LDA run on orthorhombic Ge1 W1 (space group Pmma) (remark: doubtful) finished: mean Fermi velocity = 4.039 10⁵ m/s